Task: estimate the MACE-MPA-0+D3(BJ) (machine-learned potential) result for Be2GeSiAs4 in I-4.
Answer: bulk modulus 87 GPa

Q: What does PBEsol give for trigonal Ni7 Pt1 Sn8 in P-3m1, no. 164?
A: The bulk modulus is 131 GPa.

Q: What does PET-OMAD-S (machine-learned potential) give for rhombohedral B3 Ba1 Li1 N6 Sr3 in R-3m, no. 166?
A: The bulk modulus is 74 GPa.

Q: What does PBEsol give for Ru4RhNi in P3m1?
A: The bulk modulus is 314 GPa.

Task: estimate the PET-OMat-S (machine-learned potential) result for Y2ScZr3N6 in C2/m.
Answer: bulk modulus 197 GPa

Task: estimate the PBEsol result for SrCa2Ga in P4/mmm.
Answer: bulk modulus 22 GPa

Q: What does MACE-MPA-0 (machine-learned potential) give for rhombohedral Hf2 N5 Ti2 V1 in R-3m, no. 166?
A: The bulk modulus is 261 GPa.

Task: estimate the PBEsol result for tetragonal In2 Pt9 W1 in P4/mmm, no. 123.
Answer: bulk modulus 245 GPa

Q: What does PBEsol give for Ta4CoSi in I422?
A: The bulk modulus is 233 GPa.

Task: estimate the GFN1-xTB (tight binding) result for orthorhombic ordered In0.6Al0.2Ga0.2P in C222_1, no. 20.
Answer: bulk modulus 71 GPa

Q: What does r2SCAN give for monoclinic Fe2 Ni1 Pd3 in C2/m, no. 12?
A: The bulk modulus is 181 GPa.

Task: estimate the PET-OMat-S (machine-learned potential) result for tetragonal Al2 Cu1 Se4 in I-42m, no. 121.
Answer: bulk modulus 34 GPa

Q: What does PBEsol give for MgCd2Hg2S5 in I-4m2?
A: The bulk modulus is 60 GPa.

Q: What does PBEsol give for tetragonal Al1 Mo1 V2 in P4_2/mmc, no. 131?
A: The bulk modulus is 195 GPa.

Q: What does SevenNet-l3i5+D3(BJ) (machine-learned potential) give for rhombohedral Al1 La1 O6 Y2 in R3, no. 146?
A: The bulk modulus is 149 GPa.

Q: What does HISS give for trigonal Al8 La1 Mg3 in P3m1, no. 156?
A: The bulk modulus is 67 GPa.

Q: What does PBEsol give for cubic In1 Pt1 Zr1 in F-43m, no. 216?
A: The bulk modulus is 134 GPa.

Task: estimate the PBEsol result for monoclinic In3 La2 Rh2 in C2/m, no. 12.
Answer: bulk modulus 89 GPa

Q: What does r2SCAN give for tetragonal Cl3 Cu1 Na2 in I4/mmm, no. 139?
A: The bulk modulus is 35 GPa.

Q: What does r2SCAN give for orthorhombic Be1 Te2 Zn1 in Pmc2_1, no. 26?
A: The bulk modulus is 55 GPa.

Q: What does PBEsol give for monoclinic Ba2 Bi2 S5 in C2/m, no. 12?
A: The bulk modulus is 52 GPa.

Task: estimate the r2SCAN result for triclinic ordered Tl2S0.5Te0.25Se0.25 in P-1, no. 2.
Answer: bulk modulus 16 GPa

Task: estimate the r2SCAN result for tetragonal CuO (cupric oxide) in P4_2/mmc, no. 131.
Answer: bulk modulus 166 GPa

Task: estimate the PBEsol result for orthorhombic Ag1 S1 Sr1 Te2 Y1 in Cmcm, no. 63.
Answer: bulk modulus 50 GPa

Q: What does r2SCAN give for MgGa2Se2Te2 in C2?
A: The bulk modulus is 34 GPa.

Q: What does MACE-MPA-0 (machine-learned potential) give for orthorhombic Ba2 O3 Sr2 in Cmm2, no. 35?
A: The bulk modulus is 26 GPa.

Task: estimate the PBEsol result for VMo3Ru12 in Imm2.
Answer: bulk modulus 322 GPa

Task: estimate the MACE-MPA-0+D3(BJ) (machine-learned potential) result for orthorhombic Ba1 O3 Sr2 in Immm, no. 71.
Answer: bulk modulus 84 GPa

Task: estimate the PBEsol result for orthorhombic Ag1 Au1 Cu2 in Pmmm, no. 47.
Answer: bulk modulus 154 GPa

Task: estimate the rVV10 result for Bi2SSe2 in Cm.
Answer: bulk modulus 38 GPa

Q: What does PBEsol give for tetragonal Mg1 Pd4 Pt4 in I4/mmm, no. 139?
A: The bulk modulus is 214 GPa.

Q: What does SevenNet-0+D3(BJ) (machine-learned potential) give for triclinic Al1 Ca2 Cr1 F10 in P-1, no. 2?
A: The bulk modulus is 53 GPa.